At the SevenNet-l3i5 (machine-learned potential) level, ordered ScP0.8As0.2 (Immm) shows a formation energy per atom of -1.48 eV/atom.

According to SevenNet-l3i5 (machine-learned potential), ordered PbS0.6Te0.4 (C2/m) has a formation energy per atom of -0.47 eV/atom.

At the SOGGA level, AlInGaAsP2 (C2221) shows a formation energy per atom of -0.29 eV/atom.

According to SG4, Sn7Pb (P-43m) has a formation energy per atom of 0.06 eV/atom.

According to hybrid DFT (HSE06), TiPt2Ga (P63/mmc) has a formation energy per atom of -0.98 eV/atom.

According to DFT-LDA, HfTe4 (P4/mcc) has a formation energy per atom of -0.51 eV/atom.

At the LAK level, HfVF6 (Fm-3m) (remark: doubtful: it includes the strain energy of another functional's geometry) shows a formation energy per atom of -3.89 eV/atom.

According to PET-MAD-S 1.6 (machine-learned potential), CdPo (F-43m) has a formation energy per atom of -0.37 eV/atom.

According to AM05, YAu2Sn (I4/mmm) has a formation energy per atom of -0.71 eV/atom.

At the OFR2 level, TaPdS2 (P-6m2) shows a formation energy per atom of -0.84 eV/atom.

According to hybrid DFT (HSE06), Sn2Pb2SSe2Te (Pmm2) has a formation energy per atom of -0.43 eV/atom.

According to DFT (r2SCAN), LaSi2NbO8 (I-4) has a formation energy per atom of -3.02 eV/atom.

According to PBEsol+D3, GaO (F-43m) has a formation energy per atom of -1.11 eV/atom.

According to PET-OMAD-S (machine-learned potential), ordered Ta2.5Nb0.5Rh (P-4m2) has a formation energy per atom of -0.30 eV/atom.

At the DFT (r2SCAN) level, ordered InP0.25Sb0.75 (Amm2) shows a formation energy per atom of -0.24 eV/atom.

According to DFT (r2SCAN), ordered NaAlS0.5Te0.5Se (C2) has a formation energy per atom of -1.18 eV/atom.

At the DFT (r2SCAN) level, BiGaO2S (P4mm) shows a formation energy per atom of -1.35 eV/atom.

According to optB88-vdW, SrZn2SiAs (I4mm) has a formation energy per atom of -0.42 eV/atom.

According to MS-PBEl, LaNiSiN (P4/nmm) (remark: doubtful: it includes the strain energy of another functional's geometry) has a formation energy per atom of -1.04 eV/atom.

At the DFT (r2SCAN) level, Cs2InP (Amm2) shows a formation energy per atom of -0.39 eV/atom.

At the DFT (r2SCAN) level, BeCdSn2Sb3As (Cm) shows a formation energy per atom of -0.08 eV/atom.

According to GAM, In3BSbAs3 (R3m) has a formation energy per atom of 0.17 eV/atom.

According to hybrid DFT (HSE06), Ir2Si (Fm-3m) (remark: doubtful: it includes the strain energy of another functional's geometry) has a formation energy per atom of -0.61 eV/atom.

According to r2SCAN+SOC, BaAlAu2Zn (I-4m2) has a formation energy per atom of -0.62 eV/atom.